Computed values

Li2GdYF8 (space group I-4) was studied in DFT (r2SCAN), where its shortest Li–F bond length equals 1.89 angstrom, its shortest Y–F bond length equals 2.25 angstrom and its shortest Gd–F bond length equals 2.29 angstrom.

Within DFT (r2SCAN), Ni<sub>2</sub>Ge (space group P4/nmm) is found to have a ΔH<sub>f</sub> of -0.2 eV/atom. Experiment gives Ni2Ge (Pnma) a formation enthalpy of -110.1 kJ/mol.

Within DFT (r2SCAN), Sc<sub>4</sub>FeCu<sub>3</sub> (space group P4/mmm) is found to have a D<sub>calc</sub> of 5.26 g/cm^3.

Within DFT (r2SCAN), Fe<sub>2</sub>SbAs<sub>3</sub> (space group Pm) is found to have a ΔH<sub>f</sub> of 0.0 eV/atom.

Within r²SCAN+rVV10, La3SnSb (space group Cmmm) is found to have a density of states at the Fermi energy of 0.35 per eV per atom.

Within DFT (r2SCAN), YScCu (space group Pnma) is found to have an yttrium electric field gradient (V<sub>zz</sub>) of 3.11 ×10²¹ V/m², a η<sub>Q</sub>(Y) of 0.89, a scandium electric field gradient (V<sub>zz</sub>) of 1.16 ×10²¹ V/m², a η<sub>Q</sub>(Sc) of 0.39, a Sc quadrupolar coupling constant C<sub>Q</sub> (absolute value) of 6.19 MHz and a highest Sc NQR frequency of 1.31 MHz.

WMo<sub>3</sub>Se<sub>4</sub>S<sub>4</sub> (space group P-6m2) was studied in r²SCAN+rVV10, where its m* of holes parallel to the (001) plane equals 0.72 m_e and its c-axis hole mass m<sub>h</sub>,c equals 3.8 m_e.

Within DFT (r2SCAN), Sc<sub>2</sub>MnGa<sub>8</sub> (space group P4/mmm) is found to have an average QTAIM atomic volume of Sc of 11.2 Å³, an average QTAIM atomic volume of Mn of 13.0 Å³ and an average QTAIM atomic volume of Ga of 18.6 Å³.